First-principles data

Compound	Symmetry	System	Functional	Computed min. direct gap [eV]	observed
ZnSe	P63mc	on the lattice of ZnS	PBE+D3	2.021	unstrained ZnSe (wurtzite, P63mc): band gap 2.8 eV (300 K, direct)
GeSi2	Cm	-	hybrid DFT (HSE06)	1.096	-
NiPtSn$_2$Zr$_2$	R3m	under uniaxial strain of +3% in the [1$\bar{1}$00] direction, other dimensions fixed	GW (G0W0 from PBE)	1.223	-
AlGa$_3$P$_4$	P$\bar{4}$3m	(001) in-plane biaxial strain of +2.4%	HSE06@PBE	1.990	-